First-principles data

| compound | symmetry | method | compression modulus [GPa] |
|---|---|---|---|
| CdSc2Ni | P4/mmm | MACE-MPA-0 (machine-learned potential) | 76 |